PbCd2S3 in #9, -3.6% [010] uniaxial strain, lateral dimensions fixed by r²SCAN+rVV10 -> calculated smallest direct gap 2.210 eV
PbBaZr2O6 in P4/mmm by HSE06@PBE -> calculated smallest direct gap 4.811 eV
cubic LaAlO3 in Pm-3m, +2% biaxial strain in the (001) plane by GGA-PBE -> calculated smallest direct gap 3.370 eV [experimental value: unstrained LaAlO3 (perovskite, R-3c): band gap 5.6 eV]
MgSn2O3 in Cmc21 by GGA-PBE -> calculated smallest direct gap 1.750 eV
tetragonal barium peroxide in #139 by GGA-PBEsol -> calculated smallest direct gap 2.055 eV
ordered Sn0.25Si0.75O2 in #160, under an applied pressure of 2.5 GPa by GLLB-SC -> calculated smallest direct gap 6.823 eV
In5GaAs2P4 in P1 by HSE06@PBE -> calculated smallest direct gap 1.152 eV
wurtzite gallium arsenide in #186 by HSE -> calculated smallest direct gap 0.759 eV [experimental value: GaAs (F-43m): band gap 1.42 eV (300 K, bulk)]